Simulation summary

Formula, Case, Theory, Remark, Initial-state Ga 1s binding energy relative to the average for gallium in the defect-free film [eV], Defect-induced initial-state shift in the Ga 1s binding energy of the same atom [eV]
"amorphous mixed oxide of indium, gallium and zinc in the atomic proportions 5:1:3", "Ga atom (bonded to 4 O; 2.65 Å from the defect) at an O vacancy holding one H (charge +1; as H on metal; the missing O was bonded to 2 In and 2 Zn; nearest metals Zn at 1.9 Å, Zn at 2.0 Å, In at 2.2 Å, In at 2.4 Å and Ga at 3.3 Å)", r2SCAN, "not checked against measurements; a learned potential made the glass; without the cell's charged background, about 0.2 eV higher per unit of positive charge; with the core hole its sign may differ", 0.05, 0.10
"amorphous mixed oxide of indium, gallium and zinc in the atomic proportions 1:3:6", "Ga atom (bonded to 4 O; 3.03 Å from the defect) at interstitial H (charge -1; as a hydroxyl; nearest metals Ga at 2.5 Å, Zn at 2.5 Å, In at 3.0 Å, In at 3.0 Å and Ga at 3.0 Å)", r2SCAN, "not checked against measurements; a learned potential made the glass; it may ionize in a larger cell; metals trap two of the electrons, and in HSE06 such forms are almost never as stable as charge +1; without the cell's charged background, about 0.2 eV higher per unit of positive charge; with the core hole its sign may differ", -0.39, 0.14